Simulation summary

When Li3CrO4 (lithium chromate(V)) (space group Pmn21) (start: r²SCAN+U) is calculated with G0W0@r2SCAN+U with spin-orbit coupling, the G0W0(r2SCAN+U) quasiparticle gap including SOC is 2.65 eV and the energy separation between spin-up and spin-down CBMs from one-shot GW on r2SCAN+U with spin-orbit interaction is 0.74 eV.

We ran G0W0@r2SCAN+U with spin-orbit coupling on BaSrCu2O4 (space group P4/mmm) (start: r²SCAN+U) and found that its G0W0(r2SCAN+U) quasiparticle gap including SOC is 1.73 eV and its energy separation between spin-up and spin-down CBMs from one-shot GW on r2SCAN+U with spin-orbit interaction is 0.00 eV.